Computed values

When cubic SnSi$_3$Ge$_4$ (P$\bar{4}$3m) is calculated with DFT (r2SCAN), the atomic volume is 23 Å³ per atom.
We ran DFT (LDA) on a freestanding sheet of 1T-SnSe$_2$ (P$\bar{3}$m1) (number of layers: 2) and found that its cleaving energy is 0.2 J/m^2.
We ran DFT (PBE) on Ti4CN3 (R-3m) and found that its near-Fermi-level density of states (DOS, window half-width ≈ 0.2 eV) is 0.371 states/eV per atom.
When a tin substitutional on indium in trigonal InGa$_3$Se$_3$S (P3m1) (1 of 4 replaced) is calculated with PET-MAD-S 1.6+D3(BJ) (machine-learned potential), the substitution energy E$_{sub}$ is 1.0 eV.
When the (110) surface of Ti2ZnSi (Pmmm) (6.8 Å film) is calculated with DFT (PBEsol), the work function φ is 4.0 eV.
We ran PET-OMat-S (machine-learned potential) on a monoclinic NaLiSb$_2$Se$_4$(010) slab (Cm) (14.3 Å slab) and found that its surface formation energy is 0.1 J/m^2.
When a neutral H interstitial in PtTe2 (P-3m1) (27-atom cell) is calculated with DFT (PBE), the near-Fermi-level density of states (DOS, window half-width ≈ 0.4 eV) is 0.379 states/eV per atom.
When trigonal Si$_3$CGe$_2$ (P3m1) is calculated with DFT (LDA) (remark: doubtful: it includes the strain energy of another functional's geometry), the E$_{form}$ is 0.3 eV per atom.